First-principles data

Ti$_{10}$Al$_9$ (I4/mmm) | r2SCAN | site magnetic moment (max.) 0.68 Bohr magnetons | magnetisation μ$_{0M}$ 0.00 T | magnitude of the spin polarization at the Fermi level 0.0 % | energy gain of the FM state over the most stable alternative spin configuration -38 meV per magnetic atom
Mn$_2$Rh$_3$Sb (P$\bar{3}$m1) | r2SCAN | site magnetic moment (max.) 4.00 Bohr magnetons | magnetisation μ$_{0M}$ 1.30 T | magnitude of the spin polarization at the Fermi level 95 % | energy gain of the FM state over the most stable alternative spin configuration 26 meV per magnetic atom
CoMn$_2$F$_6$ (Pnnm) | r2SCAN+U | site magnetic moment (max.) 4.26 Bohr magnetons | magnetisation μ$_{0M}$ 0.00 T | energy gain of the FM state over the most stable alternative spin configuration -21 meV per magnetic atom
KFeI$_4$ (P$\bar{1}$) | r2SCAN+rVV10 | site magnetic moment (max.) 3.70 Bohr magnetons | magnetisation μ$_{0M}$ 0.00 T | energy gain of the FM state over the most stable alternative spin configuration -19 meV per magnetic atom
Rb$_2$LiCrF$_6$ (Fm$\bar{3}$m) | r2SCAN+U (remark: the magnetic order is undecided) | site magnetic moment (max.) 2.42 Bohr magnetons | magnetisation μ$_{0M}$ 0.26 T | energy gain of the FM state over the most stable alternative spin configuration 0.0 meV per magnetic atom
KMnWBr$_6$ (Cm) | r2SCAN+U+rVV10 | site magnetic moment (max.) 4.51 Bohr magnetons | magnetisation μ$_{0M}$ 0.00 T
Gd$_2$Sn (P6$_3$/mmc) | r2SCAN | site magnetic moment (max.) 7.74 Bohr magnetons | magnetisation μ$_{0M}$ 2.19 T | magnitude of the spin polarization at the Fermi level 74 % | energy gain of the FM state over the most stable alternative spin configuration 95 meV per magnetic atom
Ti$_2$NiOs (Fm$\bar{3}$m) | r2SCAN | site magnetic moment (max.) 0.69 Bohr magnetons | magnetisation μ$_{0M}$ 0.00 T | magnitude of the spin polarization at the Fermi level 0.0 % | energy gain of the FM state over the most stable alternative spin configuration -49 meV per magnetic atom